ligand redistribution B(CH₃)₃(g) + AlCl₃(g) → BCl(CH₃)₂(g) + Al(CH₃)Cl₂(g) | transition-state theory with Eckart tunneling on ωB97M-V//ωB97X-D3(BJ) (remark: not checked against measurements) | log₁₀[k∞(100 °C)/(cm³ molec⁻¹ s⁻¹)]: -18.4 | log₁₀[k∞(200 °C)/(cm³ molec⁻¹ s⁻¹)]: -17.6 | log₁₀[k∞(300 °C)/(cm³ molec⁻¹ s⁻¹)]: -17.0 | log₁₀[k∞(400 °C)/(cm³ molec⁻¹ s⁻¹)]: -16.5
gas-phase silyl group transfer between NbF₅ and SiH₂Cl₂ producing Nb(SiHCl₂)F₄ and HF | transition-state theory with Eckart tunneling on ωB97M-V//ωB97X-D3(BJ) (remark: not checked against measurements) | log₁₀[k∞(100 °C)/(cm³ molec⁻¹ s⁻¹)]: -38.7 | log₁₀[k∞(200 °C)/(cm³ molec⁻¹ s⁻¹)]: -33.6 | log₁₀[k∞(300 °C)/(cm³ molec⁻¹ s⁻¹)]: -30.2 | log₁₀[k∞(400 °C)/(cm³ molec⁻¹ s⁻¹)]: -27.8
protonolysis reaction Zn(CH₃)₂(g) + N₂H₄(g) → Zn(NH₂NH)(CH₃)(g) + CH₄(g) | transition-state theory with Eckart tunneling on r2SCAN-D4//ωB97X-D3(BJ) (remark: the same calculation in ωB97M-V missed its lab check on rates) | log₁₀[k∞(100 °C)/(cm³ molec⁻¹ s⁻¹)]: -24.6 | log₁₀[k∞(200 °C)/(cm³ molec⁻¹ s⁻¹)]: -22.4 | log₁₀[k∞(300 °C)/(cm³ molec⁻¹ s⁻¹)]: -20.8 | log₁₀[k∞(400 °C)/(cm³ molec⁻¹ s⁻¹)]: -19.6
the gas-phase reaction Si(CH3)3(OCH3) + SiH3NHSiH3 → Si(CH3)3(N(SiH3)2) + CH3OH, second reactant: a molecular model of an imide bridge; surface modeled: silicon nitride | transition-state theory with Eckart tunneling on r2SCAN-D4//ωB97X-D3(BJ) (remark: not checked against measurements) | log₁₀[k∞(100 °C)/(cm³ molec⁻¹ s⁻¹)]: -38.0 | log₁₀[k∞(200 °C)/(cm³ molec⁻¹ s⁻¹)]: -33.4 | log₁₀[k∞(300 °C)/(cm³ molec⁻¹ s⁻¹)]: -30.4 | log₁₀[k∞(400 °C)/(cm³ molec⁻¹ s⁻¹)]: -28.2
gas-phase abstraction Ir(EtCp)(cod) + H → Ir(cyclo[C(CHCH3)CHCHCHCH])(cod) + H2, cod: 1,5-cyclooctadiene | transition-state theory with Eckart tunneling on ωB97M-V//ωB97X-D3(BJ) (remark: not checked against measurements) | log₁₀[k∞(100 °C)/(cm³ molec⁻¹ s⁻¹)]: -13.3 | log₁₀[k∞(200 °C)/(cm³ molec⁻¹ s⁻¹)]: -12.8 | log₁₀[k∞(300 °C)/(cm³ molec⁻¹ s⁻¹)]: -12.4 | log₁₀[k∞(400 °C)/(cm³ molec⁻¹ s⁻¹)]: -12.1
gas-phase reaction Ru(chd)(CO)2 + Si(OH)(OSiH3)3 → RuH(OSi(OSiH3)3)(chd)(CO)2, second reactant: a molecular model of a lone silanol; surface modeled: silica; chd: 1,3-cyclohexadiene | transition-state theory with Eckart tunneling on PBE0-D3(BJ)//ωB97X-D3(BJ) (remark: not checked against measurements; part of the path wasn't followed, so the barrier may be higher) | log₁₀[k∞(100 °C)/(cm³ molec⁻¹ s⁻¹)]: -26.8 | log₁₀[k∞(200 °C)/(cm³ molec⁻¹ s⁻¹)]: -25.0 | log₁₀[k∞(300 °C)/(cm³ molec⁻¹ s⁻¹)]: -23.7 | log₁₀[k∞(400 °C)/(cm³ molec⁻¹ s⁻¹)]: -22.8
the gas-phase reaction Ru(tmm)(CO)2 + Si(NH2)(OSiH3)3 → RuH(NHSi(OSiH3)3)(tmm)(CO)2, second reactant: a molecular model of an amino group on oxide; surface modeled: silicon oxynitride; tmm: trimethylenemethane | transition-state theory with Eckart tunneling on r2SCAN-D4//ωB97X-D3(BJ) (remark: not checked against measurements; in ωB97M-V at 300 °C it's limited by the product's own Gibbs energy, so only an upper bound; the pair has a much lower bound form, so the molecule may stay on the site instead; a species has a lower, rearranged form; needs a change of spin, so may be far slower; a species is a high-lying triplet, not what would really form) | log10 of the singlet-channel high-pressure limiting rate coefficient in cm³ molecule⁻¹ s⁻¹ at 100 °C: -33.2 | log10 of the singlet-channel high-pressure limiting rate coefficient in cm³ molecule⁻¹ s⁻¹ at 200 °C: -29.5 | log10 of the singlet-channel high-pressure limiting rate coefficient in cm³ molecule⁻¹ s⁻¹ at 300 °C: -27.0 | log10 of the singlet-channel high-pressure limiting rate coefficient in cm³ molecule⁻¹ s⁻¹ at 400 °C: -25.3
the gas-phase reaction MoOF4 + SiH3OH → MoO(OSiH3)F3 + HF, second reactant: a molecular model of a lone silanol, in its smallest model; surface modeled: silica | transition-state theory with Eckart tunneling on PBE0-D3(BJ)//ωB97X-D3(BJ) (remark: not checked against measurements) | log₁₀[k∞(100 °C)/(cm³ molec⁻¹ s⁻¹)]: -16.2 | log₁₀[k∞(200 °C)/(cm³ molec⁻¹ s⁻¹)]: -15.8 | log₁₀[k∞(300 °C)/(cm³ molec⁻¹ s⁻¹)]: -15.5 | log₁₀[k∞(400 °C)/(cm³ molec⁻¹ s⁻¹)]: -15.3